[LAK on r²SCAN geometries] a-InGaZnO (In:Ga:Zn = 1:1:4), O atom (neighbours Ga at 1.80 Å (which has 4 O), Zn at 1.88 Å (4 O), Zn at 1.96 Å (4 O); 2.3 Å from the defect) at interstitial H (charge 0; as H on metal; nearest metals Zn at 1.8 Å, Zn at 2.1 Å, Ga at 2.4 Å, Zn at 2.4 Å and Zn at 2.9 Å) (remark: a learned potential made the glass; this form is never the stable one in HSE06): A_iso(¹⁷O) = -60.5 MHz, principal value of A(¹⁷O) with the smallest magnitude = -41.4 MHz, ¹⁷O hyperfine principal value (intermediate in magnitude) = -42.0 MHz, largest-magnitude ¹⁷O A-tensor principal component = -98.1 MHz
[r2SCAN] a-InGaZnO (In:Ga:Zn = 1:3:6), 11 O atoms (those within 4 Å of the defect) at interstitial H (charge -1; as H on metal; nearest metals Zn at 1.7 Å, Zn at 1.7 Å, Zn at 2.9 Å, Ga at 3.0 Å and Zn at 3.3 Å) (remark: not checked against measurements; a learned potential made the glass; usually not the lowest form at this charge; includes a lasting rearrangement of the glass; without the cell's charged background, about 0.2 eV higher per unit of positive charge): mean O 1s binding energy shift in the initial-state approximation, relative to the same atoms without the defect = 0.13 eV
[r²SCAN+rVV10] amorphous-phase Si4O5N2, reaction Si-N + HF → Si-F + H-N of one molecule with one Si-N bond, at one 1.84 Å bond picked for a low product, with the attacked Si bonded to 3 O and 1 N, and the leaving N to 3 Si at angles of 110° and 142° to the bond, with the molecule beside it, before it reacts (remark: a learned potential made the glass): attacked-Si Bader charge = 3.20 e, Bader charge of the leaving nitrogen = -2.24 e, Bader charge q of the F from the incoming molecule = -0.81 e, net Bader charge on the transferring H = 0.73 e
[r²SCAN+rVV10] SiHMe3 adsorbed on TiN(111), with a full layer of O in the places of the next N, coverage 1.08 per nm², intact (remark: an idealized termination): surface deformation energy = 0.00 eV, adsorbate deformation energy = 0.00 eV, interaction energy of the strained adsorbate and surface in the distortion/interaction analysis = -0.35 eV, nonlocal dispersion component of E_ads = -0.30 eV
[r2SCAN] low-density amorphous InGaZnO4 (4.75 g/cm³), In atom (with a share of the trapped electrons; neighbours O at 2.12, 2.13, 2.25, 2.28 and 2.37 Å; nearest metal In at 2.80 Å; 2.38 Å from the defect) at an O vacancy holding one H (charge -1; as H on metal; the missing O was bonded to 2 In and 1 Zn; nearest metals In at 1.4 Å, In at 2.4 Å, Zn at 2.6 Å, Ga at 3.1 Å and In at 3.7 Å) (remark: a learned potential made the glass; metals trap two of the electrons, and in HSE06 such forms are almost never as stable as charge +1): additional s electron count in the atom's sphere compared with its defect-free value = 0.07
[r²SCAN+rVV10] SiBr4 adsorbed on clean Ge(100)-(2×2), primitive cell, buckled dimers, coverage 0.78 per nm², reacted: split into SiBr3 (on Ge) and Br (on Ge), 1 Br-Si bond opened (remark: this method missed its lab check; other products may be lower): energy of reactive adsorption from the gas phase, negative for exothermic adsorption = -2.19 eV
[B2GP-PLYP-D3(BJ)//ωB97X-D3(BJ)] e + TaO2F → F + TaO2+ + 2e (dissociative ionization, gas phase) (remark: not checked against measurements): 0 K thermochemical limit for the reaction = 14.48 eV
[r²SCAN + a wind-force scattering model] orthorhombic Al2Ti (Cmmm), hop of a host Ti atom into an adjacent Ti vacancy, 3.99 Å jump with fractional vector 0, 0, 1, with the a axis shorter than b (remark: this method missed its lab check; its sign is often wrong in transition metals): electromigration wind-force coefficient K, Z*_wind × ρ, with j parallel to the jump vector (negative = force in the direction of electron flow) = -72 micro-ohm cm
[r²SCAN+rVV10] Ga dangling bond with two As and one O back-bond near the Al2O3/cation-terminated In0.5Ga0.5As(001) interface, 0.5 Å into the In0.5Ga0.5As from interface 2, the lower cation-terminated (001) face of In0.5Ga0.5As against Al2O3, total charge 0, reaction: among the atoms of Ga• + HF, a step that breaks In-As, In-F, Al-O and O-H and forms Ga-F, In-H and Al-F (remark: one path at one site in one model; a more direct path may be much lower; the products have a lower arrangement; not checked against measurements): E_a,rev = 0.28 eV
[PBE0-D3(BJ)] the gas-phase reaction V(OtBu)4 + NH3 → V(NH2)(OtBu)3 + tBuOH (remark: not checked against measurements): ΔrH(298 K) = 59.2 kJ/mol, entropy change of the reaction at 298 K and 1 bar = 50 J/(mol K)
[r2SCAN] an interstitial H2 molecule in amorphous In-Zn oxide (In:Zn = 2:1), mean over sites beside voids, Fermi level at the conduction band minimum, against H2 gas (remark: a learned potential made the glass; not checked against measurements): formation energy (charge 0, where H2 splits as it settles) = -0.18 eV, formation energy of molecular H2 (q = 0) = 0.25 eV
[transition-state theory on r²SCAN-D4//PBE0-D3(BJ)] gas-phase reaction Si(tBu)F3 → SiHF3 + Me2C=CH2 (remark: not checked against measurements): lg(k∞/s⁻¹) at T = 200 °C = -22.5, lg(k∞/s⁻¹) at T = 300 °C = -16.2, lg(k∞/s⁻¹) at T = 400 °C = -11.8
[r²SCAN-D4//ωB97X-D3(BJ)] the gas-phase dissociative ionization e⁻ + PH2(OtBu) → PH2 + OtBu⁺ (rearranged) + 2 e⁻ (remark: not checked against measurements): 0 K thermochemical limit for the reaction = 8.99 eV
[PBE0-D3(BJ)//ωB97X-D3(BJ)] splitting of a free HfH3 molecule into neutral HfH2 and H fragments (remark: not checked against measurements): bond cleavage energy at 0 K = 3.11 eV
[r²SCAN ΔSCF] Si-I, N interstitial defect paired with a N interstitial defect, charge 0, atom: Si with 2 N at 1.73 to 1.76 Å and 3 Si at 2.31 to 2.48 Å, 1.7 Å from the defect (remark: such values missed their lab check; one k-point can split like atoms by about 0.3 eV; the frozen core may make Si's shifts 10 to 20% too large; r2SCAN's shift here is within 25% of that measured for like bonds): change in silicon 2p binding energy from its perfect-crystal value = 0.92 eV, Si 2p BE shift due to initial-state effects, relative to the perfect lattice = 0.46 eV, final-state contribution to the Si 2p core-level shift relative to the perfect crystal = 0.46 eV
[transition-state theory on r²SCAN+rVV10] hydroxylated m-ZrO2(-111) surface (4.5 bridging OH/nm²), reaction C4H12NOSi* + H2 → C4H13NOSi + H* at a full inhibitor layer of bis(dimethylamino)dimethylsilane (bound by SiMe2(NMe2)2 + H* → SiC4H12N* + C2H7N; 2.3 per nm²), 1.33 nm² cell, gas at 10 Pa (remark: this method missed its lab check on layers' densities and losses; other bonds change too; with estimated vibrations): E_a,des of the gaseous product at 250 °C (Arrhenius) = 1.18 eV, log10 of the pre-exponential of the product desorption step in s⁻¹ at 250 °C = 21.2, log10(k_des/s⁻¹) of the gaseous product at 250 °C = 9.8